First-principles data

Calculations on the reaction SiCl4(g) → SiCl3* + Cl* (dissociative adsorption) at two bonded surface atoms (bare Si and bare Si) on otherwise hydrogen-terminated Si(110) surface (1.25 nm² cell) with transition-state theory on r²SCAN+rVV10 (remark: this method missed its lab check on barriers) yield a log k (base 10, s⁻¹) referenced to the adsorbed state, T = 800 °C of 10.0 and a log k (base 10, s⁻¹) referenced to the adsorbed state, T = 1000 °C of 10.3. Calculations on the reaction SiH3* → SiH2* + H* (decomposition of an adsorbed fragment; the group's H moves to a surface Si atom that is three or more bonds from its site, and its Si atom bonds to a surface Si atom that is bonded to its site) at the two atoms of one dimer (Si-SiH3 and Si-H) on Si(001)-2×1 surface with a single subsurface Ge atom beneath the reactive site, otherwise clean (2.36 nm² cell) with transition-state theory on rev-vdW-DF2//r²SCAN+rVV10 (remark: r2SCAN+rVV10 missed its lab check on barriers; a bare dimer is flat rather than buckled in some state; a spin crossing wasn't calculated; a structure isn't fully relaxed) yield a log10 of k in 1/s for the activated step at a temperature of 400 °C of 4.9, a log10 of k in 1/s for the activated step at a temperature of 600 °C of 6.6, a log10 of k in 1/s for the activated step at a temperature of 800 °C of 7.7 and a log10 of k in 1/s for the activated step at a temperature of 1000 °C of 8.5. Calculations on the reaction O-H* + AlMe3 → O-AlMe2* + CH4 (first ligand exchange) on low-cristobalite SiO2(101) with 4.9 single silanol groups per square nanometre (1.63 nm² cell) with transition-state theory on rev-vdW-DF2//r²SCAN+rVV10 (remark: r2SCAN+rVV10 missed its lab check on barriers) yield a log k (base 10, s⁻¹) referenced to the adsorbed state, T = 400 °C of 10.3.